Calculated properties

## amorphous InGaZnO4 of low density (4.75 g/cm³), Zn atom (bonded to 3 O at 1.82 to 2.02 Å), defect-free, quenched sample 8
r2SCAN meta-GGA results
remark: such values missed their lab check; a learned potential made the glass
⁶⁷Zn C_Q: 54.1 MHz
η (EFG): 0.71